First-principles data

When an As dangling bond (backed by one As, one Ga and one In) with S in place of the As near the interface of Al2O3 on As-terminated In0.5Ga0.5As(001) (in In0.5Ga0.5As, 1.3 Å from the lower As-terminated In0.5Ga0.5As(001)/Al2O3 interface (no. 2)) is calculated with HSE06 (remark: one site in one model; one charge is only metastable; this method missed its lab check), the transition level above valence band of In0.5Ga0.5As (0/-1) is 0.85 eV, the transition level above valence band of In0.5Ga0.5As (0/-2) is 0.74 eV and the transition level above valence band of In0.5Ga0.5As (-1/-2) is 0.62 eV. When an Al atom (in AlCl2; bonded to 2 Cl, and to 2 O of the surface) of the adsorbed product of the step O-H* + AlCl3 → O-AlCl2* + HCl on hydroxylated bixbyite In2O3(111), with 3.4 bridging OH per nm² (coverage 0.56 per nm²) is calculated with r²SCAN on r²SCAN+rVV10 geometries (remark: the product may have lower forms), the Bader charge of Al (ground state) is 2.43 e, the Bader charge of Al (with the core hole, counting its charge) is 2.75 e and the adsorbate's gain of Bader electrons with the core hole (which overstates the charge transfer) is 0.30.